Simulation summary

r2SCAN run on monoclinic Ge₅C₃ in Cm, #8, +2% biaxial strain in the (001) plane, other dimensions held finished: mean distance to the nearest neighbour = 1.935 Å, shortest distance from C to its first shell of neighbours = 1.580 Å, longest distance from C to its first shell of neighbours = 1.584 Å
LDA run on tetragonal SiTe₂ in I4̄2d, #122 (remark: doubtful: it relaxed to a cell whose proportions differ from the given one's by over 8%; without LO-TO splitting) finished: highest zone-center phonon = 370 cm-1
r2SCAN run on orthorhombic SiGe in Pmma, #51 finished: longitudinal speed of sound in a polycrystal = 6.568 km/s, transverse speed of sound in a polycrystal = 4.003 km/s, elastic Debye temperature = 474.6 K
MACE-MPA-0 (machine-learned potential) run on rhombohedral Ta₄W in R3̄m, #166, -4.5% uniaxial strain along [11-20] (remark: without LO-TO splitting) finished: highest zone-center phonon = 164 cm-1
PBEsol run on beta-Ga₂Se₃, +1.5% biaxial strain in the (010) plane finished: lowest optical phonon at the zone centre (negative if imaginary) = 51.52 cm⁻¹
PBEsol+D3(BJ) run on tetragonal BeCu₂GeS₄ in I4̄2m, #121 (remark: doubtful: it includes the strain energy of another functional's geometry) finished: formation energy = -0.6 eV/atom
r2SCAN run on tetragonal BaZn₂AgGe in I4mm, #107, on the lattice of BaMg2AgGe finished: mean distance to the nearest neighbour = 2.877 Å, mean distance from the Zn site to its 4 nearest neighbours = 2.708 Å
HSE06 run on LaCu2BiO2Se2 in P4mm, +1.5% biaxial strain in the (100) plane finished: calculated band gap = 0.9 eV